First-principles data

[r2SCAN] intermetallic Cs2KGa9 (I-4m2): electron DOS effective mass = 0.50 m0, electron effective density of states (Nc) at 300 K = 8.7e+18 cm⁻³, spacing of the two lowest CBs = 0.52 eV, m_h = 0.23 m0, valence-band density-of-states effective mass = 1.7 m0, valence band effective density of states N_v at 300 K = 5.6e+19 cm⁻³
[r²SCAN+rVV10] KLaP2Se6 (P21/c): energy spacing of the two uppermost valence bands = 0.00 eV
[HSE06] Ag3In2(AsO4)3 (C2/c): calculated band gap = 1.89 eV
[r2SCAN] Y2Co2B2C (C2/m): ε″ (interband, 0.5 eV) = 49, ε″ (interband, 0.75 eV) = 34, ε″ (interband, 1 eV) = 24, ε″ (interband, 1.25 eV) = 25, ε″ (interband, 1.5 eV) = 23, ε″ (interband, 2 eV) = 16